First-principles data

formula & symmetry & theory & convex hull distance ΔE_hull [meV per atom] & cohesive energy of the solid [eV per atom] & density [g/cc] \\
\hline
Mg₂Pd₃O₈ & C2/m & r²SCAN & 32 & 4.21 & 5.60 \\